Computed values

Pb$_2$Mg$_2$SSe$_3$ [P4mm, #99], -1.5% (110) biaxial strain | DFT-HSE06 | volume 24.1 Å³/atom